NH adlayer on the Sc/Si-terminated ScSi(010) surface (c < a < b), periodic surface cell of 1.16 square nanometres
functional: r²SCAN+rVV10//rev-vdW-DF2
remark: not checked against measurements; the surface itself rearranges
E_f per adsorbate at 8.6 nm⁻² (average, referenced to NH3(g) and H2(g)): -0.63 eV
E_f per adsorbate at 10.3 nm⁻² (average, referenced to NH3(g) and H2(g)): -0.65 eV